DFT results

According to MACE-MPA-0 (machine-learned potential), hexagonal TiAs (P-6m2) has an average volume per atom of 17 Å3/atom.
According to MACE-MPA-0 (machine-learned potential), monoclinic Lu2Hf2O7 (C2/m) has a Hill shear modulus of 38.86 GPa, a VRH-averaged elastic modulus E of 105.4 GPa, a Poisson's ratio (Hill) of 0.356, a longitudinal acoustic velocity (polycrystalline average) of 4.713 km/s, a transverse sound velocity v_t of the polycrystalline aggregate of 2.229 km/s and a θ_D from elastic constants of 297.6 K.
Measurements on VFe (Pm-3m) find an ordered moment of 0.91 μB (for Fe, ordered alloy, average Fe moment). According to revTPSS, monoclinic VFe (P21/m) (remark: not the ground state) has a density of states within about 0.2 eV of the Fermi energy of 1.081 states/eV per atom, an avg. Fermi velocity v_F of 2.762 10⁵ m/s, a spin polarization ratio near the Fermi energy of 47.16 % and a maximum local spin moment of 1.819 Bohr magnetons.
According to DFT (PBEsol), L10 NiPd (P4/mmm) has a lowest zone-center optical phonon frequency (negative if imaginary) of 194.6 cm-1.